Computed values

Crystal & Symmetry & Functional & Result \\
\hline
Ni2Sn3 & P63/mmc & DFT-r2SCAN & states at the Fermi level per eV per atom of its element (Ni 3d) 0.33; states at the Fermi level per eV per atom of its element (Sn 5s) 0.043; states at the Fermi level per eV per atom of its element (Sn 5p) 0.22 \\
Nb$_2$WMn & #123 & DFT-r2SCAN & states at the Fermi level per eV per atom of its element (Nb 4d) 0.42; states at the Fermi level per eV per atom of its element (W 5d) 0.34; states at the Fermi level per eV per atom of its element (Mn 3d) 0.50 \\
IrPdGe$_2$ & #11 & DFT-r2SCAN & states at the Fermi level per eV per atom of its element (Ir 5d) 0.23; states at the Fermi level per eV per atom of its element (Pd 4d) 0.15; states at the Fermi level per eV per atom of its element (Ge 4s) 0.034; states at the Fermi level per eV per atom of its element (Ge 4p) 0.17 \\
Pt3CuSi5 & C2/c & DFT-r2SCAN & states at the Fermi level per eV per atom of its element (Pt 5d) 0.14; states at the Fermi level per eV per atom of its element (Cu 3d) 0.14; states at the Fermi level per eV per atom of its element (Si 3p) 0.26 \\
Ca8Cr3N8 & C2/m & DFT-r2SCAN & states at the Fermi level per eV per atom of its element (Ca 3d) 0.18; states at the Fermi level per eV per atom of its element (Cr 3d) 0.81; states at the Fermi level per eV per atom of its element (N 2p) 0.12 \\
La$_2$RhAgIn & #11 & DFT-r2SCAN & states at the Fermi level per eV per atom of its element (La 5d) 0.84; states at the Fermi level per eV per atom of its element (La 4f) 0.089; states at the Fermi level per eV per atom of its element (Rh 4d) 0.26; states at the Fermi level per eV per atom of its element (Ag 4d) 0.045; states at the Fermi level per eV per atom of its element (In 5s) 0.050; states at the Fermi level per eV per atom of its element (In 5p) 0.61 \\
LaY$_2$Ge$_4$ & #71 & DFT-r2SCAN & states at the Fermi level per eV per atom of its element (La 5d) 0.49; states at the Fermi level per eV per atom of its element (La 4f) 0.082; states at the Fermi level per eV per atom of its element (Y 4d) 0.44; states at the Fermi level per eV per atom of its element (Ge 4s) 0.043; states at the Fermi level per eV per atom of its element (Ge 4p) 0.24 \\
Ba$_3$Rh$_7$In$_2$ & #166 & DFT-r2SCAN & states at the Fermi level per eV per atom of its element (Ba 5d) 0.14; states at the Fermi level per eV per atom of its element (Rh 4d) 0.48; states at the Fermi level per eV per atom of its element (In 5s) 0.027; states at the Fermi level per eV per atom of its element (In 5p) 0.13 \\